DFT results

With DFT (PBEsol), we obtain for random substitution of tungsten by silicon in W [Im-3m, no. 229] (c = 6.0/100 per lattice site) a typical d$_{NN}$(Si–Si) of 3.30 Å, a typical interatomic distance from silicon to the closest tungsten atom of 2.68 Å and a typical d$_{NN}$(W–W) of 2.70 Å.
Calculations on random substitution of titanium by silicon in TiC [Fm-3m, no. 225] (12.0 defects per 100 lattice sites, i.e. 24% of the Ti sublattice) with DFT (PBEsol) yield a typical d$_{NN}$(Si–Si) of 2.99 Å, a typical interatomic distance from silicon to the closest titanium atom of 2.97 Å, a typical interatomic distance from silicon to the closest carbon atom of 2.04 Å, a typical d$_{NN}$(Ti–Ti) of 2.97 Å, a typical interatomic distance from titanium to the closest carbon atom of 2.12 Å and a typical d$_{NN}$(C–C) of 2.91 Å.
Calculations on a random distribution of silicon vacancies in Mo$_3$Si [Pm-3n, no. 223] (3.1 defects per 100 lattice sites, i.e. 12% of the Si sublattice) with DFT (PBEsol) yield a typical d$_{NN}$(Si–Si) of 4.16 Å, a typical interatomic distance from silicon to the closest molybdenum atom of 2.69 Å and a typical d$_{NN}$(Mo–Mo) of 2.42 Å.
With DFT (PBEsol), we obtain for a random distribution of silicon vacancies in OsSi [Pm-3m, no. 221] (6.1 defects per 100 lattice sites, i.e. 12% of the Si sublattice) a typical d$_{NN}$(Si–Si) of 2.89 Å, a typical interatomic distance from silicon to the closest osmium atom of 2.46 Å and a typical d$_{NN}$(Os–Os) of 2.88 Å.
Calculations on randomly placed Ti atoms on Si sites in Ti5Si3 [P63/mcm] (6.2 per 100 lattice sites, or 17% of the Si sites) with DFT (PBEsol) yield a typical d$_{NN}$(Si–Si) of 3.00 Å, a typical interatomic distance from silicon to the closest titanium atom of 2.55 Å and a typical d$_{NN}$(Ti–Ti) of 2.64 Å.
Calculations on antisite mixing between the sublattices of Cr$_3$Si [Pm-3n, no. 223] (S$_{LRO}$ = 0.75, versus 1 for the ordered crystal and 0 for random site occupancy) with DFT (PBEsol) yield a typical d$_{NN}$(Si–Si) of 2.54 Å, a typical interatomic distance from silicon to the closest chromium atom of 2.48 Å and a typical d$_{NN}$(Cr–Cr) of 2.22 Å.
With DFT (PBEsol), we obtain for randomly placed Si vacancies in Ta2Si [I4/mcm] (6.2 per 100 lattice sites, or 19% of the Si sites) a typical d$_{NN}$(Si–Si) of 2.49 Å, a typical interatomic distance from silicon to the closest tantalum atom of 2.59 Å and a typical d$_{NN}$(Ta–Ta) of 2.77 Å.
With DFT (PBEsol), we obtain for random substitution of aluminum by silicon in Al [Fm-3m, no. 225] (c = 2.9/100 per lattice site) a typical d$_{NN}$(Si–Si) of 4.40 Å, a typical interatomic distance from silicon to the closest aluminum atom of 2.78 Å and a typical d$_{NN}$(Al–Al) of 2.81 Å.
With DFT (PBEsol), we obtain for random substitution of silicon by rhodium in Rh$_2$Si [Pnma, no. 62] (6.2 defects per 100 lattice sites, i.e. 19% of the Si sublattice) (remark: the perfect host distorts too) a typical d$_{NN}$(Si–Si) of 3.34 Å, a typical interatomic distance from silicon to the closest rhodium atom of 2.41 Å and a typical d$_{NN}$(Rh–Rh) of 2.61 Å.
With DFT (PBEsol), we obtain for a random distribution of silicon vacancies in NiSi [Pnma, no. 62] (12.0 defects per 100 lattice sites, i.e. 24% of the Si sublattice) (remark: the lattice partly rebuilt itself on relaxing; a cell changed shape, which a film might not allow) a typical d$_{NN}$(Si–Si) of 2.57 Å, a typical interatomic distance from silicon to the closest nickel atom of 2.26 Å and a typical d$_{NN}$(Ni–Ni) of 2.49 Å.
Calculations on randomly placed Sc atoms on Si sites in ScSi [Cmcm] (6.2 per 100 lattice sites, or 12% of the Si sites) with DFT (PBEsol) yield a typical d$_{NN}$(Si–Si) of 2.43 Å, a typical interatomic distance from silicon to the closest scandium atom of 2.71 Å and a typical d$_{NN}$(Sc–Sc) of 3.04 Å.
Calculations on amorphous W5Si3 (melt-quenched) with DFT (PBEsol) (remark: a learned potential made the glass) yield a typical distance from Si to the nearest atom of the same element of 2.54 Å, a typical nearest-neighbor distance d$_{NN}$ from Si sites to W atoms of 2.48 Å and a typical distance from W to the nearest atom of the same element of 2.66 Å.